PBE predicts that ScAsTe (space group P4/nmm) has a mean atomic volume of 22.4 Å³/atom.